Calculated properties

Q: What does LDA give for wz-GaN with a cation-site Y concentration of 25% (stress-free, one quasi-random Ga36Y12N48 cell, single domain) (remark: not checked against measurements)?
A: The piezoelectric constant e33 is 1.76 C/m2, the piezoelectric constant e31 is -0.69 C/m2, the piezoelectric constant e15 is -0.37 C/m2 and the piezoelectric stress constant e31,f of a clamped thin film is -1.55 C/m2.

Task: estimate the r2SCAN+rVV10 result for wz-GaN with a cation-site In concentration of 16.7% ((0001) film at -3% biaxial strain, one quasi-random Ga40In8N48 cell, single domain) (remark: not checked against measurements).
Answer: piezoelectric constant e33 0.56 C/m2, piezoelectric constant e31 -0.76 C/m2, piezoelectric constant e15 -0.51 C/m2 and piezoelectric stress constant e31,f of a clamped thin film -0.91 C/m2

Task: estimate the r2SCAN+rVV10 result for wurtzite Al0.75Sc0.25N with C and O substituting for 4.17% and 4.17% of the anions, respectively (stress-free, one quasi-random Al36Sc12C2N44O2 cell, single domain) (remark: not checked against measurements).
Answer: piezoelectric constant e33 2.50 C/m2, piezoelectric constant e31 -0.81 C/m2, piezoelectric constant e15 -0.25 C/m2 and piezoelectric stress constant e31,f of a clamped thin film -2.15 C/m2

Task: estimate the HSE06 result for wurtzite Al0.75Sc0.25N with 6.25% Zn on the cation sublattice compensated by V_N on 2.08% of N sites (stress-free, one quasi-random Al33Sc12Zn3N47 cell, single domain) (remark: not checked against measurements).
Answer: piezoelectric constant e33 2.03 C/m2, piezoelectric constant e31 -0.62 C/m2, piezoelectric constant e15 -0.29 C/m2 and piezoelectric stress constant e31,f of a clamped thin film -1.64 C/m2

Task: estimate the PBEsol result for Sc- and Ta-codoped o-Hf0.5Zr0.5O2 (Pca2₁), Sc at 12.5% and Ta at 12.5% of the cation sublattice (stress-free, one quasi-random Hf12Zr12Sc4Ta4O64 cell, single domain, axis 1 the long one and 3 along the polarization as counted from fluorite) (remark: not checked against measurements).
Answer: piezoelectric constant e33 -1.44 C/m2, piezoelectric constant e31 -1.88 C/m2, piezoelectric constant e32 -1.64 C/m2, piezoelectric constant e15 -0.33 C/m2 and piezoelectric constant e24 0.70 C/m2

Task: estimate the r2SCAN+rVV10 result for polar orthorhombic (Pca21) HfO2 with uncompensated vacancies on 1.56% of the O sites ((001) film at -2% biaxial strain, Hf32O63 cell, single domain, axis 1 the long one and 3 along the polarization as counted from fluorite) (remark: not checked against measurements).
Answer: piezoelectric constant e33 -0.96 C/m2, piezoelectric constant e31 -0.90 C/m2, piezoelectric constant e32 -1.48 C/m2, piezoelectric constant e15 -0.04 C/m2 and piezoelectric constant e24 0.78 C/m2

Task: estimate the LDA result for polar orthorhombic (Pca21) ZrO2 with Nb on 12.5% of the cation sites and N on 6.25% of the anion sites (stress-free, one quasi-random Zr28Nb4O60N4 cell, single domain, axis 1 the long one and 3 along the polarization as counted from fluorite) (remark: not checked against measurements).
Answer: piezoelectric constant e33 -1.58 C/m2, piezoelectric constant e31 -1.42 C/m2, piezoelectric constant e32 -1.77 C/m2, piezoelectric constant e15 -0.29 C/m2 and piezoelectric constant e24 0.84 C/m2

Task: estimate the LDA result for wurtzite AlN with Ca on 8.33% of the cation sites and Zr on 8.33% of the cation sites ((0001) film at +2% biaxial strain, one quasi-random Al40Ca4Zr4N48 cell, single domain) (remark: not checked against measurements).
Answer: piezoelectric constant e33 2.50 C/m2, piezoelectric constant e31 -0.63 C/m2, piezoelectric constant e15 -0.25 C/m2 and piezoelectric stress constant e31,f of a clamped thin film -1.95 C/m2

Task: estimate the PBEsol result for Sn-substituted Pca2₁ Hf0.5Zr0.5O2, 12.5% of cation sites (stress-free, one quasi-random Hf14Zr14Sn4O64 cell, single domain, axis 1 the long one and 3 along the polarization as counted from fluorite) (remark: not checked against measurements).
Answer: piezoelectric constant e33 -2.04 C/m2, piezoelectric constant e31 -2.72 C/m2, piezoelectric constant e32 -1.90 C/m2, piezoelectric constant e15 -0.38 C/m2 and piezoelectric constant e24 0.51 C/m2

Task: estimate the r2SCAN+rVV10 result for HfO2:Sr (Pca2₁, 3.12% cation-site substitution, 1.56% of O sites vacant for charge balance) ((111) film at -2% biaxial strain, one quasi-random Hf31SrO63 cell, single domain, axis 1 the long one and 3 along the polarization as counted from fluorite) (remark: not checked against measurements).
Answer: piezoelectric constant e33 -1.85 C/m2, piezoelectric constant e31 -1.20 C/m2, piezoelectric constant e32 -1.70 C/m2, piezoelectric constant e15 -0.14 C/m2 and piezoelectric constant e24 0.60 C/m2

Task: estimate the PBEsol result for wurtzite GaN with Ca on 8.33% of the cation sites and Ge on 8.33% of the cation sites (stress-free, one quasi-random Ga40Ca4Ge4N48 cell, single domain) (remark: not checked against measurements).
Answer: piezoelectric constant e33 0.78 C/m2, piezoelectric constant e31 -0.40 C/m2, piezoelectric constant e15 -0.32 C/m2 and piezoelectric stress constant e31,f of a clamped thin film -0.64 C/m2

Q: What does r2SCAN+rVV10 give for HfO2:Ca (Pca2₁, 3.12% cation-site substitution, 1.56% of O sites vacant for charge balance) ((111) film at +1% biaxial strain, one quasi-random Hf31CaO63 cell, single domain, axis 1 the long one and 3 along the polarization as counted from fluorite) (remark: not checked against measurements)?
A: The piezoelectric constant e33 is -1.22 C/m2, the piezoelectric constant e31 is -1.64 C/m2, the piezoelectric constant e32 is -1.46 C/m2, the piezoelectric constant e15 is -0.27 C/m2 and the piezoelectric constant e24 is 0.58 C/m2.

Q: What does HSE06 give for polar orthorhombic (space group No. 29) Hf0.5Zr0.5O2 co-substituted with Gd (12.5% of cation sites) and Ge (6.25% of cation sites) plus compensating O-site vacancies (3.12% of O sites) (stress-free, one quasi-random Hf13Zr13Gd4Ge2O62 cell, single domain, axis 1 the long one and 3 along the polarization as counted from fluorite) (remark: not checked against measurements)?
A: The piezoelectric constant e33 is -0.49 C/m2, the piezoelectric constant e31 is -0.39 C/m2, the piezoelectric constant e32 is -0.65 C/m2, the piezoelectric constant e15 is 0.21 C/m2 and the piezoelectric constant e24 is 0.91 C/m2.

Task: estimate the r²SCAN result for wurtzite GaN with La on 16.7% of the cation sites (stress-free, one quasi-random Ga40La8N48 cell, single domain) (remark: not checked against measurements).
Answer: piezoelectric constant e33 0.85 C/m2, piezoelectric constant e31 -0.49 C/m2, piezoelectric constant e15 -0.43 C/m2 and piezoelectric stress constant e31,f of a clamped thin film -0.79 C/m2

Q: What does LDA give for wurtzite-structure AlN containing 12.5 at.% calcium and 12.5 at.% hafnium relative to total cations (stress-free, one quasi-random Al36Ca6Hf6N48 cell, single domain) (remark: not checked against measurements)?
A: The piezoelectric constant e33 is 2.17 C/m2, the piezoelectric constant e31 is -0.72 C/m2, the piezoelectric constant e15 is -0.32 C/m2 and the piezoelectric stress constant e31,f of a clamped thin film is -1.89 C/m2.

Q: What does LDA give for polar orthorhombic (Pca21) Hf0.5Zr0.5O2 with Ga on 6.25% of the cation sites and F on 3.12% of the anion sites (stress-free, one quasi-random Hf15Zr15Ga2O62F2 cell, single domain, axis 1 the long one and 3 along the polarization as counted from fluorite) (remark: not checked against measurements)?
A: The piezoelectric constant e33 is -1.65 C/m2, the piezoelectric constant e31 is -1.68 C/m2, the piezoelectric constant e32 is -1.58 C/m2, the piezoelectric constant e15 is -0.39 C/m2 and the piezoelectric constant e24 is 0.77 C/m2.